Relaxed structures from a DFT study of Mo on Si's site at the Si core of the 90° Shockley partial in SiC (F-43m)

They can include metastable forms and reference structures, such as a clean host or a free molecule. Learned potentials proposed many of the starting structures, and made any amorphous part.

The defect in the dipole's cell (C288MoSi287, net moment 2 μB), relaxed in r2SCAN:
576
Lattice="15.0888 -15.1411 0.0158 16.9147 15.1411 -0.0209 0 0 12.3218" pbc="T T T"
Si 17.448 -12.285 0.013
C 12.053 -10.414 0.01
Si 13.835 -9.778 0.01
C 8.443 -7.881 0.016
C 13.823 -7.883 0.006
Si 15.607 -7.254 0.006
C 15.645 -5.363 0.005
C 20.926 -5.376 0.007
Si 22.7 -4.784 0.023
Si 6.602 -4.693 0.01
Si 17.432 -4.733 0.003
C 22.753 -2.898 0.024
C 27.846 -2.914 0.008
C 6.525 -2.799 0.004
C 17.539 -2.844 0.001
Si 2.875 -2.195 0.011
Si 14.035 -2.196 0.002
C 2.615 -0.306 0.031
C 14.296 -0.313 0.002
Si 0.808 0.322 0.004
Si 6.018 0.336 0.016
C 16.282 2.212 -0.002
C 27.266 2.158 0.005
C 11.071 2.343 -0.005
Si 18.083 2.844 -0.005
Si 29.041 2.83 -0.006
Si 12.828 2.898 0.001
C 18.155 4.735 0.001
C 23.549 4.684 0.029
C 12.869 4.764 0.007
Si 25.351 5.332 0.004
Si 9.355 5.405 -0.009
Si 14.631 5.378 0.003
Si 19.952 5.356 0.005
C 9.35 7.259 -0.001
C 14.637 7.256 0.006
C 19.968 7.255 0.002
Si 11.11 7.86 0.02
Si 16.401 7.889 0
Si 21.757 7.889 0.007
C 11.085 9.721 0.048
C 16.363 9.776 -0.004
C 21.732 9.791 -0.004
Si 12.829 10.358 0.006
Si 18.127 10.41 -0.007
C 18.03 12.299 -0.015
Si 14.471 12.909 -0.017
Si 10.916 0.496 0.134
Si 23.544 2.757 0.065
Si 24.523 -2.322 0.171
C 25.057 -0.499 0.606
Si 8.831 0.478 1.187
C 26.59 -0.492 1.316
C 9.41 -2.732 1.446
C 13.048 -12.935 1.547
C 14.735 -10.406 1.549
C 20.023 -10.362 1.537
Si 16.503 -9.771 1.549
C 11.13 -7.886 1.546
C 16.49 -7.884 1.546
C 21.768 -7.862 1.55
Si 12.93 -7.254 1.547
Si 18.26 -7.249 1.545
C 12.967 -5.352 1.546
C 18.292 -5.367 1.544
C 7.55 -5.297 1.546
Si 9.368 -4.662 1.506
Si 14.772 -4.729 1.546
Si 20.066 -4.749 1.547
C 20.15 -2.866 1.54
C 14.88 -2.836 1.547
Si 11.34 -2.151 1.526
Si 16.698 -2.203 1.539
C 22.173 -0.38 1.49
C 16.939 -0.317 1.526
Si 18.763 0.313 1.498
Si 30.172 0.312 1.511
C 3.23 2.229 1.549
C 13.653 2.221 1.542
C 18.964 2.201 1.528
Si 20.797 2.806 1.533
Si 4.947 2.91 1.542
Si 10.228 2.945 1.548
Si 15.43 2.851 1.54
C 15.498 4.738 1.543
C 20.848 4.711 1.543
C 26.243 4.667 1.539
C 10.223 4.795 1.543
Si 6.686 5.424 1.524
Si 11.993 5.382 1.547
Si 17.277 5.37 1.541
C 17.291 7.26 1.541
C 22.668 7.253 1.549
Si 13.749 7.874 1.548
Si 19.072 7.892 1.54
C 13.715 9.751 1.549
C 19.04 9.787 1.536
Si 15.463 10.396 1.537
Si 20.82 10.43 1.535
C 15.37 12.281 1.524
Si 17.109 12.931 1.524
C 16.886 14.822 1.518
Si 14.808 -12.295 1.552
Si 11.13 -9.804 1.551
Si 23.545 -7.288 1.552
Si 7.545 -7.23 1.558
C 23.542 -5.441 1.56
Si 25.292 -4.836 1.626
C 3.823 -2.815 1.556
Si 21.925 -2.27 1.554
Si 26.965 -2.328 1.555
Si 5.609 -2.15 1.574
C 5.329 -0.269 1.623
C 11.76 -0.299 1.589
Si 3.474 0.345 1.568
Si 13.504 0.329 1.559
C 8.511 2.265 1.599
Si 26.268 2.728 1.552
Si 22.655 5.33 1.567
C 11.991 7.245 1.558
C 25.263 -2.993 1.716
C 24.384 2.109 1.656
Si 23.921 0.233 1.869
C 9.105 -0.3 2.91
Si 8.605 -2.117 3.027
C 29.276 -0.336 3.011
Si 21.342 0.27 3.019
Si 27.4 0.265 2.963
C 7.576 4.806 3.05
C 15.701 -12.926 3.094
Si 17.447 -12.284 3.103
C 12.049 -10.422 3.088
C 17.388 -10.4 3.091
Si 13.832 -9.782 3.088
Si 19.142 -9.755 3.087
C 8.442 -7.884 3.095
C 13.823 -7.887 3.086
C 19.128 -7.883 3.087
Si 15.607 -7.255 3.085
Si 20.89 -7.262 3.087
Si 10.237 -7.232 3.083
C 15.646 -5.365 3.084
C 20.9 -5.407 3.089
C 10.258 -5.304 3.069
Si 22.668 -4.843 3.094
Si 12.082 -4.705 3.086
Si 17.431 -4.733 3.083
Si 6.653 -4.64 3.094
C 22.676 -3.017 3.09
C 27.848 -2.903 3.102
C 12.166 -2.807 3.095
C 17.536 -2.846 3.08
C 6.648 -2.674 3.094
Si 2.865 -2.198 3.089
Si 14.026 -2.191 3.09
Si 19.326 -2.221 3.078
C 2.618 -0.308 3.089
C 14.301 -0.308 3.11
C 19.548 -0.333 3.056
Si 0.818 0.323 3.072
Si 10.876 0.343 3.097
Si 16.108 0.325 3.085
C 11.043 2.234 3.077
C 16.291 2.213 3.078
C 21.66 2.158 3.096
C 27.241 2.163 3.065
C 5.816 2.352 3.076
Si 18.091 2.843 3.073
Si 29.029 2.819 3.061
Si 12.807 2.855 3.084
Si 7.574 2.951 3.053
C 12.852 4.736 3.086
C 18.161 4.737 3.078
C 23.546 4.682 3.128
Si 25.352 5.328 3.086
Si 9.342 5.399 3.076
Si 14.622 5.364 3.083
Si 19.958 5.359 3.082
C 14.631 7.245 3.086
C 9.337 7.253 3.084
C 19.978 7.265 3.08
Si 11.107 7.847 3.103
Si 16.397 7.883 3.081
Si 21.772 7.905 3.085
C 11.09 9.7 3.13
C 16.36 9.771 3.077
C 21.763 9.829 3.075
Si 12.826 10.358 3.095
Si 18.124 10.407 3.074
C 18.024 12.295 3.064
Si 14.464 12.917 3.056
Si 6.014 0.5 3.215
Si 23.533 2.758 3.185
Si 24.357 -2.347 3.268
C 23.845 -0.512 3.732
Si 8.109 0.506 4.25
C 22.305 -0.5 4.405
C 26.733 -0.381 4.548
C 13.031 -12.939 4.624
Si 14.8 -12.3 4.631
C 14.73 -10.409 4.63
C 20.025 -10.362 4.634
Si 11.148 -9.782 4.629
Si 16.498 -9.772 4.63
C 11.14 -7.875 4.622
C 16.485 -7.885 4.628
C 21.774 -7.876 4.624
Si 18.255 -7.252 4.625
Si 23.545 -7.283 4.639
Si 7.544 -7.234 4.637
Si 12.935 -7.249 4.624
C 12.972 -5.353 4.62
C 18.285 -5.373 4.625
C 23.543 -5.428 4.646
C 7.55 -5.304 4.633
Si 20.058 -4.761 4.626
Si 9.367 -4.67 4.624
Si 14.775 -4.73 4.623
C 20.135 -2.888 4.622
C 3.806 -2.832 4.623
C 14.887 -2.841 4.623
C 9.406 -2.746 4.622
Si 21.906 -2.326 4.612
Si 26.959 -2.272 4.632
Si 16.7 -2.203 4.621
Si 5.575 -2.147 4.628
C 16.943 -0.317 4.62
Si 3.416 0.334 4.646
Si 13.445 0.339 4.648
Si 18.745 0.317 4.603
Si 30.149 0.309 4.571
C 3.246 2.229 4.625
C 13.652 2.221 4.625
C 18.953 2.207 4.616
C 8.443 2.316 4.568
Si 15.433 2.848 4.619
Si 20.778 2.821 4.621
Si 26.337 2.807 4.637
Si 4.971 2.91 4.626
Si 10.201 2.899 4.603
C 15.497 4.736 4.622
C 20.841 4.721 4.627
C 26.278 4.711 4.621
C 10.216 4.766 4.611
Si 22.648 5.341 4.649
Si 6.694 5.405 4.599
Si 11.985 5.37 4.627
Si 17.277 5.366 4.62
C 11.987 7.235 4.639
C 17.29 7.257 4.62
C 22.665 7.259 4.63
Si 13.747 7.867 4.628
Si 19.07 7.887 4.62
C 13.716 9.741 4.628
C 19.037 9.78 4.614
Si 15.461 10.396 4.616
Si 20.815 10.421 4.614
C 15.368 12.286 4.602
Si 17.108 12.931 4.602
C 16.885 14.823 4.585
Si 25.3 -4.826 4.684
C 25.277 -2.974 4.74
Si 11.299 -2.158 4.651
C 5.162 -0.284 4.681
C 11.587 -0.274 4.695
C 24.556 2.142 4.741
Si 24.988 0.259 4.954
C 7.824 -0.293 5.955
Si 21.514 0.261 6.049
C 10.275 -5.336 6.149
Si 8.32 -2.147 6.09
C 19.635 -0.335 6.103
C 29.358 -0.34 6.126
Si 27.565 0.263 6.082
C 21.691 2.159 6.138
C 5.872 2.256 6.146
Si 7.587 2.933 6.099
C 7.576 4.791 6.13
Si 9.343 5.386 6.149
C 18.029 12.298 6.146
Si 14.469 12.907 6.143
C 15.703 -12.927 6.171
Si 17.452 -12.284 6.174
C 12.051 -10.415 6.171
C 17.39 -10.396 6.17
Si 13.833 -9.777 6.171
Si 19.143 -9.741 6.165
C 8.443 -7.883 6.177
C 13.821 -7.882 6.167
C 19.134 -7.867 6.165
Si 15.605 -7.252 6.167
Si 20.903 -7.251 6.164
Si 10.242 -7.245 6.163
C 15.644 -5.362 6.166
C 20.925 -5.378 6.168
Si 22.699 -4.786 6.184
Si 6.6 -4.698 6.171
Si 12.092 -4.719 6.161
Si 17.431 -4.731 6.165
C 22.753 -2.9 6.185
C 27.844 -2.917 6.168
C 6.523 -2.808 6.165
C 12.199 -2.828 6.16
C 17.538 -2.842 6.162
Si 2.873 -2.196 6.171
Si 14.037 -2.198 6.163
Si 19.336 -2.216 6.154
C 2.611 -0.309 6.192
C 14.302 -0.316 6.163
Si 0.807 0.321 6.164
Si 16.099 0.324 6.152
Si 6.05 0.359 6.176
C 16.289 2.212 6.159
C 27.264 2.158 6.166
C 11.083 2.343 6.152
Si 18.086 2.844 6.155
Si 23.544 2.757 6.226
Si 29.038 2.83 6.155
Si 12.835 2.898 6.16
C 18.157 4.735 6.162
C 23.549 4.683 6.189
C 12.87 4.764 6.167
Si 25.351 5.331 6.165
Si 14.632 5.378 6.164
Si 19.952 5.356 6.166
C 9.339 7.241 6.159
C 14.637 7.255 6.167
C 19.967 7.254 6.163
Si 11.103 7.851 6.181
Si 16.401 7.888 6.161
Si 21.756 7.887 6.167
C 11.081 9.714 6.209
C 16.363 9.775 6.157
C 21.73 9.788 6.157
Si 12.826 10.354 6.167
Si 18.127 10.409 6.154
Si 24.523 -2.324 6.332
Si 10.924 0.498 6.294
C 25.056 -0.5 6.767
Si 8.82 0.496 7.309
C 26.589 -0.494 7.478
C 9.414 -2.75 7.6
C 8.457 2.312 7.599
C 13.046 -12.935 7.706
Si 14.806 -12.295 7.709
C 14.734 -10.405 7.709
C 20.027 -10.367 7.693
Si 11.13 -9.804 7.713
Si 16.501 -9.769 7.708
C 11.13 -7.888 7.708
C 16.488 -7.882 7.706
C 21.773 -7.879 7.699
Si 12.929 -7.254 7.709
Si 23.545 -7.294 7.712
Si 7.545 -7.233 7.719
Si 18.258 -7.248 7.705
C 12.967 -5.353 7.708
C 18.29 -5.366 7.704
C 23.541 -5.445 7.721
C 7.55 -5.302 7.706
Si 9.37 -4.67 7.664
Si 14.772 -4.729 7.708
Si 20.065 -4.748 7.706
C 20.149 -2.864 7.7
C 3.823 -2.815 7.715
C 14.88 -2.836 7.709
Si 21.924 -2.27 7.715
Si 26.965 -2.33 7.716
Si 11.341 -2.156 7.684
Si 16.697 -2.203 7.701
Si 5.609 -2.147 7.726
C 22.172 -0.38 7.65
C 11.765 -0.304 7.744
C 16.94 -0.316 7.688
Si 3.476 0.342 7.722
Si 13.508 0.327 7.717
Si 18.764 0.314 7.66
Si 30.17 0.312 7.672
C 3.256 2.229 7.694
C 13.664 2.219 7.697
C 18.964 2.201 7.69
Si 26.267 2.727 7.713
Si 20.797 2.806 7.695
Si 4.978 2.903 7.677
Si 10.209 2.943 7.68
Si 15.436 2.851 7.699
C 15.499 4.738 7.703
C 20.848 4.711 7.704
C 26.243 4.666 7.7
C 10.221 4.792 7.7
Si 22.655 5.329 7.728
Si 6.694 5.404 7.669
Si 11.991 5.38 7.706
Si 17.278 5.37 7.702
C 11.989 7.242 7.718
C 17.292 7.26 7.702
C 22.667 7.252 7.71
Si 13.748 7.873 7.709
Si 19.072 7.891 7.701
C 13.713 9.749 7.71
C 19.04 9.787 7.696
Si 15.462 10.395 7.697
Si 20.82 10.43 7.695
C 15.369 12.28 7.685
Si 17.107 12.93 7.684
C 16.883 14.821 7.678
Si 25.291 -4.839 7.787
C 5.331 -0.26 7.769
C 24.383 2.108 7.818
C 25.263 -2.995 7.876
Si 23.92 0.233 8.03
C 9.107 -0.309 9.022
Si 27.4 0.265 9.124
Si 7.585 2.942 9.131
C 15.703 -12.926 9.246
Si 17.449 -12.285 9.246
C 12.049 -10.422 9.25
C 17.389 -10.4 9.246
Si 13.832 -9.782 9.249
Si 19.144 -9.757 9.24
C 13.822 -7.887 9.247
C 19.128 -7.884 9.243
Si 15.607 -7.255 9.247
Si 20.89 -7.264 9.237
Si 10.237 -7.232 9.245
C 15.646 -5.365 9.246
C 20.9 -5.408 9.243
C 10.257 -5.304 9.231
Si 12.081 -4.705 9.247
Si 17.431 -4.733 9.245
C 17.536 -2.846 9.242
C 6.647 -2.676 9.247
Si 2.865 -2.199 9.248
Si 19.326 -2.221 9.239
Si 8.606 -2.121 9.169
C 2.619 -0.309 9.245
C 19.548 -0.333 9.218
C 29.277 -0.336 9.172
Si 0.818 0.323 9.229
Si 10.871 0.341 9.243
Si 16.108 0.325 9.247
Si 21.342 0.27 9.18
C 11.047 2.232 9.202
C 16.29 2.213 9.24
C 27.241 2.163 9.226
C 5.824 2.348 9.229
Si 18.09 2.842 9.235
Si 29.029 2.819 9.221
Si 12.809 2.854 9.229
C 12.851 4.735 9.244
C 18.161 4.736 9.24
C 7.578 4.799 9.202
Si 25.352 5.328 9.248
Si 9.341 5.396 9.235
Si 14.622 5.364 9.243
Si 19.958 5.359 9.243
C 14.63 7.245 9.246
C 9.337 7.251 9.245
C 19.977 7.265 9.241
Si 16.397 7.883 9.242
Si 21.772 7.905 9.245
C 16.36 9.77 9.238
C 21.762 9.828 9.236
Si 18.123 10.406 9.234
C 18.024 12.295 9.225
Si 14.464 12.917 9.217
C 8.442 -7.884 9.257
Si 22.668 -4.843 9.253
Si 6.653 -4.641 9.251
C 22.676 -3.017 9.25
C 27.848 -2.903 9.264
C 12.166 -2.807 9.256
Si 14.026 -2.191 9.251
C 14.3 -0.307 9.272
C 21.66 2.158 9.258
Si 23.533 2.758 9.347
C 23.546 4.682 9.29
Si 11.107 7.846 9.264
C 11.09 9.699 9.291
Si 12.826 10.358 9.256
Si 24.357 -2.347 9.429
Si 6.011 0.494 9.367
C 23.845 -0.512 9.893
Si 8.116 0.476 10.363
C 22.306 -0.5 10.566
C 8.525 2.254 10.557
C 26.733 -0.38 10.709
Si 30.151 0.31 10.731
Si 10.23 2.899 10.737
Si 6.691 5.419 10.746
C 16.887 14.825 10.744
C 13.034 -12.938 10.783
Si 14.803 -12.3 10.788
C 14.732 -10.409 10.79
C 20.024 -10.36 10.79
Si 11.149 -9.781 10.79
Si 16.501 -9.774 10.789
C 11.14 -7.874 10.784
C 16.487 -7.887 10.787
C 21.771 -7.862 10.773
Si 18.257 -7.253 10.784
Si 23.546 -7.279 10.799
Si 7.544 -7.232 10.797
Si 12.935 -7.248 10.786
C 12.972 -5.352 10.783
C 18.287 -5.374 10.785
C 23.544 -5.425 10.806
C 7.55 -5.301 10.793
Si 20.06 -4.763 10.784
Si 25.301 -4.824 10.846
Si 9.365 -4.665 10.783
Si 14.775 -4.729 10.785
C 20.135 -2.89 10.782
C 3.805 -2.834 10.783
C 14.886 -2.84 10.785
C 9.402 -2.735 10.778
Si 21.907 -2.327 10.773
Si 26.96 -2.271 10.793
Si 5.574 -2.152 10.781
Si 11.297 -2.154 10.81
Si 16.699 -2.203 10.782
C 5.159 -0.294 10.828
C 16.941 -0.318 10.782
Si 3.413 0.335 10.802
Si 13.439 0.34 10.806
Si 18.744 0.317 10.764
C 3.227 2.228 10.771
C 13.641 2.222 10.782
C 18.952 2.206 10.779
Si 15.427 2.848 10.779
Si 20.777 2.821 10.782
Si 26.338 2.807 10.798
Si 4.947 2.913 10.765
C 15.495 4.736 10.783
C 20.841 4.721 10.788
C 26.279 4.712 10.783
C 10.217 4.765 10.771
Si 22.648 5.342 10.81
Si 11.987 5.371 10.787
Si 17.276 5.366 10.781
C 11.989 7.237 10.8
C 17.29 7.256 10.781
C 22.665 7.26 10.791
Si 13.749 7.868 10.788
Si 19.07 7.887 10.781
C 13.717 9.742 10.789
C 19.036 9.78 10.774
Si 15.462 10.397 10.777
Si 20.814 10.42 10.774
C 15.369 12.287 10.763
Si 17.109 12.932 10.762
C 25.278 -2.973 10.901
C 11.577 -0.27 10.851
C 24.557 2.142 10.902
Si 24.988 0.26 11.115
C 7.82 -0.258 12.118
Si 21.515 0.261 12.21
Si 27.567 0.264 12.243
Mo 7.604 2.877 12.241
C 15.701 -12.926 12.332
C 17.391 -10.397 12.33
Si 19.144 -9.741 12.326
C 19.136 -7.868 12.326
Si 10.241 -7.241 12.325
Si 20.904 -7.248 12.324
C 10.273 -5.328 12.311
Si 12.091 -4.715 12.322
C 12.196 -2.823 12.321
Si 19.337 -2.218 12.314
Si 8.32 -2.135 12.252
C 19.636 -0.336 12.264
C 29.36 -0.338 12.287
Si 16.095 0.324 12.313
C 5.724 2.2 12.317
C 21.691 2.159 12.299
C 7.572 4.904 12.297
